Calculations on a film of AlAs(110) on BeTe(110) with r2SCAN+rVV10 with dielectric-dependent hybrid r2SCAN band edges yield a band offset VBM(AlAs) − VBM(BeTe) of -0.23 eV.
Calculations on Pmc21 InGaN2(010) [wurtzite (10-10)] on R-3 MgPSe3(0001) with r2SCAN+rVV10 with HSE06 band edges yield a band offset VBM(InGaN2) − VBM(MgPSe3) of 0.91 eV and a band offset CBM(InGaN2) − CBM(MgPSe3) of -0.49 eV.
Calculations on SrZn2As2(10-11)/SrAs(10-10) with r2SCAN+rVV10 yield an interfacial work of separation of 1.05 J/m^2, a d_min (film–substrate) of 3.00 Å and an interface dipole of 0.58 eV.
Calculations on Zn0.375Mg0.625S/AlP0.8125Sb0.1875 on Ge(110) with HSE06 with spin–orbit coupling (remark: this method failed a lab check: barrier for electrons) yield a band offset CBM(AlP0.8125Sb0.1875) − CBM(Zn0.375Mg0.625S) of -0.294 eV.
With r2SCAN with HSE06 band edges, we obtain for NiP on 3C-SiC(001) (remark: this method failed its lab check) an n-type barrier height of 0.29 eV and a p-type barrier height of 1.93 eV.
With r2SCAN+rVV10, we obtain for a film of BP(110) on cubic GaN(110) (remark: this method missed its lab check) a band offset CBM(BP) − CBM(GaN) of 1.09 eV.
With r2SCAN+rVV10 with HSE06 band edges, we obtain for Amm2 BaTiO3(100) on F-43m SiC(110) a band offset VBM(BaTiO3) − VBM(SiC) of -2.02 eV and a band offset CBM(BaTiO3) − CBM(SiC) of -0.73 eV.
With r2SCAN+rVV10 with HSE06 band edges, we obtain for the Pd3S(110)/MgAl2O4(110) contact (remark: this method failed a lab check: a barrier's change between two metals on one substrate) an n-type barrier height of 3.66 eV and a p-type barrier height of 3.61 eV.
Calculations on a film of LaOF(101) on InSe(0001) [P-6m2] with r2SCAN+rVV10 with HSE06 band edges yield a band offset VBM(LaOF) − VBM(InSe) of -0.97 eV and a band offset CBM(LaOF) − CBM(InSe) of 4.32 eV.
Calculations on the Sn(100)/SrF2(111) interface with r2SCAN+rVV10 with HSE06 band edges yield an n-type barrier height of 3.62 eV.
With r2SCAN+rVV10, we obtain for RuAl(100)/Ca4As2O(001) (remark: this method failed a lab check: work of separation) an interfacial work of separation of 2.30 J/m^2.
With r2SCAN+rVV10 with HSE06 band edges, we obtain for the TmAu(111)/Ba3As2O8(0001) contact (remark: this method failed a lab check: a barrier's change between two metals on one substrate; 4f levels left out) an n-type barrier height of 0.54 eV and a p-type barrier height of 5.73 eV.
With a dielectric-dependent hybrid with spin–orbit coupling, we obtain for the junction between β-AlGaO3 and β-AlIn0.25Ga0.75O3, pseudomorphic on β-AlIn0.25Ga0.75O3(001) (remark: this method failed a lab check: barrier for holes) a band offset VBM(β-AlGaO3) − VBM(β-AlIn0.25Ga0.75O3) of 0.041 eV.
With r2SCAN+rVV10, we obtain for HfN(100)/NbIr3(100) an interfacial work of separation of 4.64 J/m^2, a d_min (film–substrate) of 2.57 Å and a CPD of -2.42 eV.
Calculations on a ZrSe2/Mo0.5W0.5Te2 heterobilayer with r2SCAN+rVV10 (remark: unreliable, as it has next to no gap) yield an Eb of 15.78 meV/Å^2, a van der Waals gap of 3.618 Å and an interface dipole of 0.213 eV.
Calculations on the Ta(110)/LiF(001) interface with r2SCAN+rVV10 yield an interlayer distance at the interface of 2.44 Å.